According to BEEF-vdW, CdTl4P4Se [R3m] (+3.6% uniaxial strain along [1-100], other dimensions held) has a strain energy of 8.043 meV atom⁻¹ and an applied uniaxial stress (σ > 0 for tension) of 2.421 GPa.
At the r2SCAN level, Ga2TeSe2 [No. 1] (remark: doubtful) shows an electron band mass of 0.18 m_e.
According to LDA, Mg3MnO4 [No. 47] has a net spin moment of 0.00 μ_B/atom.
At the r2SCAN level, ordered Hf2.5Zr0.5CP [No. 38] (+1.5% equibiaxial strain in (100)) shows a N(E) within ~0.2 eV of E_F of 0.353 states/eV per atom, a strain energy of 7.342 meV atom⁻¹ and a mean in-plane stress (negative in compression) of 4.731 GPa.
At the PBEsol level, Mg5ZnSe3Te3 [P3m1] shows a directionally averaged hole effective mass (harmonic mean) of 0.369 m_e.
Measurements on SnO2 (tetragonal, P42/mnm) find a density of 6.9 g/cm³. At the PBEsol level, SnO2 [No. 1] shows an a-axis lattice constant of 5.737 Å, a cell parameter along the b axis of 8.255 Å, a c-axis length of 8.278 Å, a mass density of 3.110 g cm⁻³, a nearest-neighbor distance averaged over all atoms of 1.947 Å and a shortest Sn–X distance (X any atom) of 1.938 Å.
At the SOGGA11 level, NaICl2 [P63/mmc] shows a bulk modulus K of 14 GPa.
According to r2SCAN+rVV10, ordered SnS1.2Te0.8 [No. 156] has a N(E) within ~0.4 eV of E_F of 0.246 states/eV per atom.
At the PET-OMat-S (machine-learned potential) level, LaRuPbSi [No. 11] (+1% axial strain in the [010] direction) shows an average volume per atom of 22.8 Å³/atom.
According to r2SCAN, LiVRuSi [No. 216] has a calculated E_gap of 0.36 eV.
At the HSE06 level, Cd2Be4Se3Te3 [P3m1] (+0.8% biaxial strain in the (0001) plane) shows an average volume per atom of 23.7 Å³/atom.
According to r2SCAN+rVV10, Zr2MnSi2 [No. 12] has a N(E) within ~0.2 eV of E_F of 0.726 states/eV per atom.
At the PBEsol level, TiCoIrCu [No. 93] shows an average volume per atom of 12.7 Å³/atom.
At the HSE06 level, UHg2 [P6/mmm] shows a calculated E_gap of 0.00 eV.
According to MACE-MPA-0 (machine-learned potential), Nb2MnFeIr2Al2 [P-4m2] (-0.75% biaxial strain in the (001) plane) has a strain energy of 0.733 meV atom⁻¹ and a mean in-plane stress (negative in compression) of -1.077 GPa.
According to LMBJ, C4H6N6Se3 [C2/c] has a directionally averaged hole effective mass (harmonic mean) of 2.691 m_e.
At the TPSS level, CdZnPbSe4 [No. 82] shows an electron band mass of 0.08 m_e.
At the PET-OMat-S (machine-learned potential) level, ordered Hg0.2Zn0.4Cd0.4S0.2Te0.8 [No. 1] (P1 ordered phase, 67% dissimilar pairs) shows an average volume per atom of 31.3 Å³/atom.
According to r2SCAN, NbMnFeGa [No. 215] (same cell size and shape as VMnFeGa) (remark: doubtful: a control may not isolate what it is meant to, or may not be quite as described) has a nearest-neighbor distance averaged over all atoms of 2.510 Å and a mean distance between the niobium site and the 8 closest atoms of 2.521 Å.
According to PBEsol, Fe2InS2 [No. 139] has an enthalpy of formation of -0.45 eV atom⁻¹.
As measured, ZnTe (zincblende, F-43m) has a hole mass of 0.6 m_e. At the N12 level, wurtzite ZnTe [No. 186] shows a directionally averaged hole effective mass (harmonic mean) of 0.240 m_e.
According to HSE06, MnGe7SeTe7 [No. 8] has a calculated E_gap of 0.77 eV.
At the HSE06 level, Hf2Co2SiGe3 [Amm2] shows a N(E) within ~0.2 eV of E_F of 0.307 states/eV per atom.
According to PBEsol, ScTi4Ga5 [No. 123] has an enthalpy of formation of -0.53 eV atom⁻¹.